Computed values

| Crystal | System | Theory | Remark | Result |
|---|---|---|---|---|
| SiBCN (amorphous, 8 at% H, model formula Si$_{28}$B$_{24}$N$_{54}$C$_8$H$_{10}$) | reaction B-N + HF → B-F + H-N of one molecule with one B-N bond, at one 1.51 Å bond picked as typical, with the attacked B bonded to 2 N and 1 C, and the leaving N to 1 B and 2 Si at angles of 124° and 140° to the bond, with the molecule beside it, before it reacts | r²SCAN+rVV10 | the glass is a bond-switching model | distance from the attacked B to the leaving N 1.53 Å; distance from the attacked B to the molecule's F 2.02 Å; distance from the molecule's F to the transferred H 0.97 Å; distance from the leaving N to the transferred H 2.39 Å |
| sp²-bonded a-BN | reaction B-N + H2 → B-H + H-N of one molecule with one B-N bond, one site picked for a low TS (d(B–N) = 1.48 Å, CN(attacked B) = 3 N, CN(leaving N) = 3 B, ∠B–N–B = 102° and 143° to the bond), product | r²SCAN+rVV10 | the glass is a bond-switching model; other bonds change too | distance from the attacked B to the leaving N 3.22 Å; distance from the attacked B to the molecule's attacking H 1.19 Å; distance from the molecule's attacking H to the transferred H 2.73 Å; distance from the leaving N to the transferred H 1.01 Å |